PBEsol run on uncharged 180° domain wall in an SnS-type monolayer of PbSnS2 (Sn and S above, Pb and S below), started between two rows, two walls per 10 cells (remark: not checked against measurements; the walls overlap; the wall may be at a saddle, and functionals differ widely) finished: DW energy E_DW (negative if the striped state is preferred) = 3.11 meV/Å, peak polar displacement between the walls normalised to that of the uniformly polarised layer = 0.77
r2SCAN+rVV10 run on neutral 180-degree domain wall in single-layer GeTe with the SnS structure, started on a row with an upper metal, two walls per 10 cells (remark: not checked against measurements; the wall may be at a saddle, and functionals differ widely) finished: DW energy E_DW (negative if the striped state is preferred) = 84.59 meV/Å, DW thickness via the steepest gradient between neighboring rows = 8.2 Å, peak polar displacement between the walls normalised to that of the uniformly polarised layer = 0.96
LDA run on uncharged 180° domain wall in an SnS-type monolayer of PbGeS2 (Ge and S above, Pb and S below), started on a row with an upper metal, two walls per 10 cells (remark: not checked against measurements; the wall may be at a saddle, and functionals differ widely) finished: DW energy E_DW (negative if the striped state is preferred) = 43.82 meV/Å, DW thickness via the steepest gradient between neighboring rows = 5.9 Å, peak polar displacement between the walls normalised to that of the uniformly polarised layer = 1.12
r2SCAN+rVV10 run on uncharged 180° domain wall in an SnS-type monolayer of PbSnSe2 (Sn and Se above, Pb and Se below), started on a row with a lower metal, two walls per 6 cells (remark: not checked against measurements; the wall may be at a saddle, and functionals differ widely) finished: DW energy E_DW (negative if the striped state is preferred) = 13.80 meV/Å, peak polar displacement between the walls normalised to that of the uniformly polarised layer = 0.71
r2SCAN+rVV10 run on an uncharged 180° domain wall in an SnS-type monolayer of Sn2SSe (Sn and S above, Sn and Se below), started on a row with an upper metal, two walls per 10 cells (remark: not checked against measurements; the wall may be at a saddle, and functionals differ widely) finished: DW energy E_DW (negative if the striped state is preferred) = 59.67 meV/Å, DW thickness via the steepest gradient between neighboring rows = 7.9 Å, peak polar displacement between the walls normalised to that of the uniformly polarised layer = 1